Q: What does the study of adsorption in HSE06+D4 (starting from r2SCAN's structures) give for the Au3Cu(111) surface in I-43m?
A: The E_ads(O) from HSE06+D4 is 1.10 eV, the adsorption energy E_ads of OH calculated using HSE06 with the D4 dispersion correction is -0.36 eV and the E_ads(O) − E_ads(OH) (HSE06+D4) is 1.46 eV.

Q: What does the study of adsorption in HSE06+D4 (starting from r2SCAN's structures) give for the Ti4GaSe4S4(100) surface in F-43m?
A: The E_ads(O) from HSE06+D4 is 0.46 eV, the adsorption energy E_ads of CO calculated using HSE06 with the D4 dispersion correction is -0.70 eV and the E_ads(O) − E_ads(CO) (HSE06+D4) is 1.16 eV.

Task: estimate the the study of adsorption in HSE06+D4 (starting from r2SCAN's structures) result for the (110) surface of Ba2C3 in C2/m.
Answer: E_ads(O) from HSE06+D4 -0.58 eV, E_ads(S) from HSE06+D4 -1.89 eV and HSE06-D4 adsorption energy of O relative to that of S 1.30 eV

Q: What does the study of adsorption in HSE06+D4 (starting from r2SCAN's structures) give for the AgPd9Ir4Cr8Mg2(001) surface in P4/mmm?
A: The E_ads(O) from HSE06+D4 is 0.38 eV.

Q: What does the study of adsorption in HSE06+D4 (starting from r2SCAN's structures) give for the SnRu6Ta5(001) surface in P2/m?
A: The E_ads(O) from HSE06+D4 is -2.66 eV.

Task: estimate the the study of adsorption in HSE06+D4 (starting from r2SCAN+rVV10's structures) result for the (110) surface of Sr3BN3 in P4/mmm.
Answer: E_ads(O) from HSE06+D4 0.25 eV, E_ads(S) from HSE06+D4 -2.01 eV and HSE06-D4 adsorption energy of O relative to that of S 2.27 eV

Q: What does the study of adsorption in HSE06+D4 (starting from r2SCAN+rVV10's structures) give for the GaCd2CuTe4(102) surface in I-42m?
A: The E_ads(O) from HSE06+D4 is 1.58 eV, the E_ads(S) from HSE06+D4 is 0.40 eV and the HSE06-D4 adsorption energy of O relative to that of S is 1.18 eV.

Q: What does the study of adsorption in HSE06+D4 (starting from r2SCAN's structures) give for the Nb9NaC6Se6(0001) surface in P-31m?
A: The E_ads(O) from HSE06+D4 is 2.09 eV.

Task: estimate the the study of adsorption in HSE06+D4 (starting from r2SCAN+rVV10's structures) result for the SnCdAg2Se2S2(100) surface in P21.
Answer: E_ads(O) from HSE06+D4 2.28 eV, E_ads(S) from HSE06+D4 -0.01 eV and HSE06-D4 adsorption energy of O relative to that of S 2.29 eV

Q: What does the study of adsorption in HSE06+D4 (starting from r2SCAN's structures) give for the Au4Y(121) surface in I4/m?
A: The E_ads(O) from HSE06+D4 is 0.64 eV.

Q: What does the study of adsorption in HSE06+D4 (starting from r2SCAN's structures) give for the AlSi4C4N(010) surface in Cmc21?
A: The E_ads(O) from HSE06+D4 is 0.22 eV, the E_ads(S) from HSE06+D4 is -1.20 eV and the HSE06-D4 adsorption energy of O relative to that of S is 1.42 eV.

Q: What does the study of adsorption in HSE06+D4 (starting from r2SCAN's structures) give for the (102) surface of Sc2NiAs in Pmc21?
A: The E_ads(O) from HSE06+D4 is -2.63 eV.

Task: estimate the the study of adsorption in HSE06+D4 (starting from r2SCAN+rVV10's structures) result for the AlBa3As3(001) surface in Cmce.
Answer: E_ads(O) from HSE06+D4 0.17 eV

Task: estimate the the study of adsorption in HSE06+D4 (starting from r2SCAN's structures) result for the (0001) surface of Ti3Au2C2 in R-3m.
Answer: E_ads(O) from HSE06+D4 2.89 eV

Task: estimate the the study of adsorption in HSE06+D4 (starting from r2SCAN+rVV10's structures) result for the InTlP2(110) surface in I-42d.
Answer: E_ads(O) from HSE06+D4 0.73 eV, E_ads(S) from HSE06+D4 -0.35 eV and HSE06-D4 adsorption energy of O relative to that of S 1.08 eV